DFT results

rhombohedral AgPt2RhSc4 (space group R-3m) / r2SCAN meta-GGA / unscreened plasma energy of free electrons: 4.76 eV / least unscreened plasma energy over polarisations: 4.58 eV / lowest plasmon: 11.68 eV / plasmonic quality −ε1/ε2 at 633 nm: 0.53 / sunlight absorbed by an opaque piece: 38 % / daylight through a 10 nm film: 49 %
RhPtGe2 (space group P21/m) / r2SCAN meta-GGA / unscreened plasma energy of free electrons: 3.90 eV / least unscreened plasma energy over polarisations: 2.71 eV / lowest plasmon: 19.33 eV / sunlight absorbed by an opaque piece: 50 % / daylight through a 10 nm film: 21 % / width of hyperbolic range: 0.12 eV